First-principles data

ordered K$_{0.5}$Na$_{0.5}$PbCl$_3$ (R3) was studied in r2SCAN+rVV10, where its calculated band gap E$_g$ equals 3.78 eV.
Within DFT-r2SCAN, Ca$_4$Au$_9$Al$_{13}$ (P$\bar{6}$m2) is found to have an electronic DOS at the Fermi energy of 0.34 per eV per atom.
NaCr$_3$S$_5$ (C2/m) was studied in DFT-r2SCAN, where its nearest-neighbour Cr–S distance equals 2.34 Å and its nearest-neighbour Na–S distance equals 2.94 Å.
CdHF$_3$ (P2$_1$/c) was studied in r2SCAN shifted to the HSE06 gap, where its long-wavelength refractive index equals 1.52, its ε$_∞$ equals 2.31, its n at 589 nm equals 1.53, its long-wavelength birefringence equals 0.069, its Δn(589 nm) equals 0.071 and its V-number equals 78.
Within DFT-HSE06, Ba$_5$Co$_5$O$_{14}$ (C2) is found to have a largest magnitude of the magnetisation integrated over one Co-centred atomic sphere of 3.00 μB and a largest magnitude of the magnetisation integrated over one O-centred atomic sphere of 0.52 μB.
Within r2SCAN+rVV10, La$_5$SnBi$_4$ (I4/m) is found to have an average Bader charge of La of 1.52 e, an average Bader charge of Sn of -1.54 e and an average Bader charge of Bi of -1.51 e.
C32H26N2O2S4 (P-1) was studied in r2SCAN+rVV10, where its V$_{zz}$ at the O nucleus equals -14.3 ×10²¹ V/m², its electric field gradient asymmetry η at the oxygen nucleus equals 0.11, its unsigned quadrupole coupling constant (QCC) of O equals 8.85 MHz, its maximum oxygen nuclear quadrupole resonance (NQR) frequency equals 2.65 MHz, its V$_{zz}$ at the N nucleus equals -6.09 ×10²¹ V/m² and its electric field gradient asymmetry η at the nitrogen nucleus equals 0.14.
Within DFT-r2SCAN, Nb$_5$CrRu$_4$ (P4/mmm) is found to have a volume dependence of the magnetic moment, ∂ln m/∂ln V of -3.82 and a bulk modulus of 233 GPa.
Within r2SCAN+rVV10, Co$_2$TaTe$_6$ (C2/m) is found to have an E$_f$ of -0.23 eV/atom.
PbFeCl$_5$ (C2/c) was studied in r2SCAN+U+rVV10 shifted to the HSE06 gap, where its long-wavelength refractive index equals 1.92, its ε$_∞$ equals 3.69, its n at 589 nm equals 2.09, its long-wavelength birefringence equals 0.104, its Δn(589 nm) equals 0.152 and its photon energy hν at the 1 per micron onset of direct absorption equals 1.99 eV.
Y$_2$PtSb (Amm2) was studied in r2SCAN+rVV10, where its volume per atom equals 24.6 Å³ per atom.
TlHgVO$_5$ (C2/c) was studied in DFT-r2SCAN, where its avg. Bader vol. (Tl) equals 15.4 Å3, its avg. Bader vol. (Hg) equals 20.4 Å3, its avg. Bader vol. (V) equals 7.6 Å3 and its avg. Bader vol. (O) equals 15.0 Å3.
KSrVCl$_6$ (P$\bar{3}$1c) was studied in r2SCAN + SOC, where its orbital contribution to the V magnetic moment with spins oriented along the c axis equals -0.021 μB and its m$_{orb}$(V) for M ∥ [1 $\bar{1}$ 0] equals -0.037 μB.
Within DFT-r2SCAN, Zr8ON2 (C2/m) is found to have a CIELAB lightness L* of 77, a CIELAB red-green coordinate a* of 0.00, a yellowness (b*) of 1 and a CIELAB chroma C* of 1.
Within DFT-r2SCAN, LaFeCoGe2 (I-4m2) is found to have a largest sphere-integrated spin magnetic moment of 2.60 μB.
Sc$_3$C$_2$ (R$\bar{3}$c) was studied in DFT-r2SCAN, where its V$_{zz}$ at the Sc nucleus equals 6.80 ×10²¹ V/m², its electric field gradient asymmetry η at the scandium nucleus equals 0.52, its unsigned quadrupole coupling constant (QCC) of Sc equals 36.2 MHz, its maximum scandium nuclear quadrupole resonance (NQR) frequency equals 7.53 MHz, its V$_{zz}$ at the C nucleus equals 0.32 ×10²¹ V/m² and its electric field gradient asymmetry η at the carbon nucleus equals 0.00.
C15 LaOs$_2$ was studied in DFT-r2SCAN, where its electronic DOS at the Fermi energy equals 1.07 per eV per atom.
CsReH$_2$Br$_8$ (C2/m) was studied in r2SCAN+rVV10, where its nearest-neighbour H–Br distance equals 1.47 Å, its nearest-neighbour Re–Br distance equals 2.48 Å and its nearest-neighbour Cs–Br distance equals 3.56 Å.
Within DFT-r2SCAN, ErZn$_3$P$_3$ (P6$_3$/mmc) is found to have a DOS effective mass m$_d$* of the conduction band of 2.4 mₑ, a N$_C$ (300 K) of 9.1e+19 cm^-3, a CB1–CB2 separation of 0.00 eV, a hole eff. mass of 0.43 mₑ, a valence band DOS mass of 0.72 mₑ and a VB effective density of states at 300 K of 1.5e+19 cm^-3.
TiNiRh$_4$Zn$_2$ (P4/mmm) was studied in DFT-r2SCAN, where its absorption cross section per unit volume of a small sphere in water from 400 to 700 nm equals 9.6 μm²/μm³ and its absorption cross section per unit volume of a small sphere in water from 700 to 1350 nm equals 3.4 μm²/μm³.
CaAsP (Cc) was studied in DFT-r2SCAN, where its shear modulus G equals 33.7 GPa, its E equals 81.0 GPa, its transverse contraction ratio equals 0.20, its ρ$_{calc}$ equals 3.53 g/cm3, its bulk modulus equals 42.0 GPa and its A^U equals 0.47.
Within DFT-r2SCAN, europium fluorochloride (P4/nmm) is found to have a volume per atom of 21.7 Å³ per atom.
CsSrNpBr$_6$ (P$\bar{3}$1c) was studied in r2SCAN+U, where its volume per atom equals 45.6 Å³ per atom.
Zr2NiGa8 (P4/mmm) was studied in DFT-r2SCAN, where its absorption cross section per unit volume of a small sphere in water from 400 to 700 nm equals 13 μm²/μm³ and its absorption cross section per unit volume of a small sphere in water from 700 to 1350 nm equals 4.4 μm²/μm³.
Within DFT-r2SCAN, PdAg$_4$Zn$_{15}$ (P4/mmm) is found to have an electronic DOS at the Fermi energy of 0.21 per eV per atom.
Ca$_2$Zn$_2$Ge (C2/m) was studied in DFT-r2SCAN, where its interband ε$_2$ at 0.5 eV equals 43, its interband ε$_2$ at 0.75 eV equals 27, its interband ε$_2$ at 1 eV equals 20, its interband ε$_2$ at 1.25 eV equals 15, its interband ε$_2$ at 1.5 eV equals 18 and its interband ε$_2$ at 2 eV equals 16.
Within DFT-r2SCAN, Ti$_2$VRh$_5$ (Pbam) is found to have a stiffness coefficient c$_{11}$ of 369 GPa, a stiffness coefficient c$_{12}$ of 156 GPa, a stiffness coefficient c$_{13}$ of 186 GPa, a stiffness coefficient c$_{22}$ of 352 GPa, a stiffness coefficient c$_{23}$ of 210 GPa and a stiffness coefficient c$_{33}$ of 299 GPa.
Sc$_3$HfAs$_4$ (Cmmm) was studied in DFT-r2SCAN, where its electronic DOS at the Fermi energy equals 0.22 per eV per atom.
Within DFT-r2SCAN, CsCO$_2$N$_6$ (P2$_1$/c) is found to have a valence-band separation E$_{v1}$ − E$_{v2}$ of 0.00 eV.
Ru$_2$Sn$_3$ (P$\bar{4}$c2) was studied in DFT-r2SCAN, where its electronic DOS at the Fermi energy equals 0.036 per eV per atom.
Zr$_3$CoAu (C2/m) was studied in DFT-r2SCAN, where its E$_f$ equals -0.27 eV/atom.
Pd$_3$PtAu$_6$ (P2$_1$/m) was studied in DFT-r2SCAN, where its resistivity–mean free path product along the worst axis equals 12.6 ×10⁻¹⁶ Ω m².